First-principles data

SnPbSeTe, freestanding sheet; GGA-PBE (remark: doubtful); E_vac − E_VBM 4.28 eV
TiSiS2 (Pmm2); DFT-LDA (remark: doubtful: it includes the strain energy of another functional's geometry); ΔE_f -0.81 eV per atom